{"compound": "dissociation of aqueous [Ge(C₆H₄O₂)(OH)₂(H₂O)] into H⁺ and [Ge(C₆H₄O₂)(OH)₃]⁻", "system": "ligand, in any protonation state: catecholate", "method": "LC-ωPBE-D3(BJ)/SMD//B3LYP-D4 with no outer waters and a literature proton hydration energy", "remark": "the same calculation in ωB97M-V/SMD missed its lab check; the method's mean absolute error on like measurements is 4.1 log units", "dissociation constant (pKa, 25 °C)": 2.3}
{"compound": "dissociation of [Ag(C₂H₃N₃)(H₂O)₂]⁺ into [Ag(C₂H₂N₃)(H₂O)], H₂O and H⁺ in water", "system": "ligand, in any protonation state: 1,2,4-triazole", "method": "ωB97M-V/C-PCM//B3LYP-D4 with no outer waters and a literature proton hydration energy", "remark": "the same calculation in ωB97M-V/SMD missed its lab check", "dissociation constant (pKa, 25 °C)": 7.2}
{"compound": "the aqueous equilibrium [TaCl2(OH)3(H2O)] ⇌ [TaCl2(OH)4]⁻ + H⁺", "method": "PBE0-D3(BJ)/SMD//B3LYP-D4 with 12 explicit outer waters", "remark": "the same calculation in ωB97M-V/SMD missed its lab check; the method's mean absolute error on like measurements is 2.2 log units", "dissociation constant (pKa, 25 °C)": 0.5}
{"compound": "the aqueous equilibrium [Mg(NH3)(H2O)5]²⁺ ⇌ [Mg(NH3)(OH)(H2O)4]⁺ + H⁺", "method": "PBE0-D3(BJ)/SMD//B3LYP-D4 with no outer waters and a literature proton hydration energy", "remark": "the same calculation in ωB97M-V/SMD missed its lab check; the method's mean absolute error on like measurements is 4.1 log units", "dissociation constant (pKa, 25 °C)": 13.4}
{"compound": "reaction [Co(C₆H₄O₂)(H₂O)₄] ⇌ [Co(C₆H₄O₂)(OH)(H₂O)]⁻ + 2 H₂O + H⁺ in aqueous solution", "system": "ligand, in any protonation state: catecholate", "method": "r2SCAN-D4/SMD//B3LYP-D4 with 12 explicit outer waters", "remark": "the same calculation in ωB97M-V/SMD missed its lab check; the method's mean absolute error on like measurements is 2.6 log units", "dissociation constant (pKa, 25 °C)": 12.2}
{"compound": "aqueous equilibrium [Ir(OH)5(H2O)]²⁻ ⇌ [Ir(OH)6]³⁻ + H⁺", "method": "ωB97M-V/C-PCM//B3LYP-D4 with no outer waters and a literature proton hydration energy", "remark": "the same calculation in ωB97M-V/SMD missed its lab check", "dissociation constant (pKa, 25 °C)": 21.8}
{"compound": "aqueous deprotonation C₇H₄NO₄⁻ → C₇H₃NO₄²⁻ + H⁺", "system": "ligand, in any protonation state: dipicolinate", "method": "ωB97M-V/SMD//B3LYP-D4 with no outer waters and a literature proton hydration energy", "remark": "this method missed its lab check; the method's mean absolute error on like measurements is 3.0 log units", "dissociation constant (pKa, 25 °C)": 8.4, "standard reaction free energy ΔG° at 25 °C [kJ/mol]": 48.2}
{"compound": "loss of H⁺ from [Ru(NH₃)(H₂O)₅]²⁺ to form [Ru(NH₃)(OH)(H₂O)₄]⁺ in aqueous solution", "method": "PBE0-D3(BJ)/SMD//B3LYP-D4 with no outer waters and a literature proton hydration energy", "remark": "the same calculation in ωB97M-V/SMD missed its lab check; the method's mean absolute error on like measurements is 4.1 log units", "dissociation constant (pKa, 25 °C)": 12.2}
{"compound": "the aqueous equilibrium [MoO2(C6H5O2)(OH)(H2O)] ⇌ [MoO2(C6H4O2)(OH)(H2O)]⁻ + H⁺", "system": "ligand, in any protonation state: catecholate", "method": "r2SCAN-D4/SMD//B3LYP-D4 with 12 explicit outer waters", "remark": "the same calculation in ωB97M-V/SMD missed its lab check; the method's mean absolute error on like measurements is 2.6 log units", "dissociation constant (pKa, 25 °C)": 5.0}
{"compound": "dissociation of [Fe(C₆H₆O₇)(H₂O)₄]⁺ into [Fe(C₆H₅O₇)(H₂O)₃], H₂O and H⁺ in water", "system": "ligand, in any protonation state: citrate", "method": "LC-ωPBE-D3(BJ)/SMD//B3LYP-D4 with no outer waters and a literature proton hydration energy", "remark": "the same calculation in ωB97M-V/SMD missed its lab check; the method's mean absolute error on like measurements is 4.1 log units", "dissociation constant (pKa, 25 °C)": -1.9}
{"compound": "aqueous equilibrium C4H16N3³⁺ ⇌ C4H15N3²⁺ + H⁺", "system": "ligand, in any protonation state: diethylenetriamine", "method": "PBE0-D3(BJ)/SMD//B3LYP-D4 with 12 explicit outer waters", "remark": "the method's mean absolute error on like measurements is 1.6 log units", "dissociation constant (pKa, 25 °C)": 4.5}
{"compound": "ionization equilibrium [Fe(OH)₂(H₂O)₄]⁺ ⇌ H⁺ + [Fe(OH)₃(H₂O)₃] in aqueous media", "method": "PBE0-D3(BJ)/SMD//B3LYP-D4 with no outer waters and a literature proton hydration energy", "remark": "the same calculation in ωB97M-V/SMD missed its lab check; the method's mean absolute error on like measurements is 4.1 log units", "dissociation constant (pKa, 25 °C)": 7.6}